Computed values

Formula & Case & Functional & Remark & (+2/0) charge transition level above the a-In$_3$GaZn$_2$O$_8$ VBM [eV] & (0/-2) charge transition level above the a-In$_3$GaZn$_2$O$_8$ VBM [eV] \\
\hline
Zn_Hf near the a-HfO$_2$/a-In$_3$GaZn$_2$O$_8$ interface & 1.7 Å into the amorphous HfO2 from interface 2, at a site bonded to 6 O & TASK & one site in one model; involves a charge at which the stack's own anions bond to each other; not converged with the cell's size; the same calculation in HSE06 missed its lab check & 0.27 & 0.49 \\